TiCuAl [Cmcm] was studied in DFT (r2SCAN), where its ΔEf equals -0.40 eV per atom.
Within r²SCAN+rVV10, TlCrO2 [P21/m] is found to have a bulk modulus of 40 GPa.
Within DFT (r2SCAN), AuFe₂Mn [Pmma, No. 51] is found to have a max. atomic moment of 3.92 Bohr magnetons, a saturation magnetization of 0.00 T, a spin polarization ratio at the Fermi energy (absolute value) of 0.0 % and a min(E_non-FM) − EFM of -23 meV per magnetic atom.
NbSe2F2 [C2/m] was studied in vdW-DF-cx, where its volume per atom equals 20.0 Å3/atom.
Within DFT-PBE, anti-Ruddlesden-Popper Bi₂Ba₄O is found to have a volume per atom of 38.0 Å3/atom.
ε-InNi [P6/mmm, No. 191] was studied in DFT (r2SCAN), where its volumetric mass density equals 8.46 g/cm3, its E_compound − E_competing phases equals -33 meV/atom, its cohesive energy equals 3.75 eV per atom and its DOS at the Fermi level equals 0.42 per eV per atom.
Sr2LaAlO5 [I4/mcm] was studied in DFT (r2SCAN), where its volumetric mass density equals 5.58 g/cm3, its E_compound − E_competing phases equals 65 meV/atom and its cohesive energy equals 6.09 eV per atom.
Tc₂ZrO₆ [P3̄1m, No. 162] was studied in DFT (r2SCAN), where its magnetic moment equals 0.00 μ_B/atom.
Within r²SCAN+rVV10, Li₂NaP [Fm3̄m, No. 225] is found to have a magnetic moment of 0.00 μ_B/atom.
Within hybrid DFT (HSE06), RaBaPbTeO6 [P21/m] is found to have a calculated Eg (direct) of 4.06 eV, a volumetric mass density of 8.01 g/cm3 and an E_compound − E_competing phases of -1 meV/atom.
Na2Li2Sn3S8 [P-4] was studied in hybrid DFT (HSE06), where its calculated Eg (direct) equals 3.00 eV.
CaSeO₃ (calcium selenite) [P2₁/c, No. 14] was studied in DFT (r2SCAN), where its ΔEf equals -2.04 eV per atom.
NaGdSiSe4 [Pnma] was studied in DFT (r2SCAN), where its volume per atom equals 27.8 Å3/atom.
CrAsO₄ (chromium arsenate) [I4₁md, No. 109] was studied in r²SCAN+U, where its bulk modulus equals 223 GPa.
Within DFT-PBE, NaNiCrF6 [R3] is found to have a ΔEf of -2.35 eV per atom.
Within DFT (r2SCAN), V2InC [P63/mmc] is found to have a bulk modulus of 166 GPa.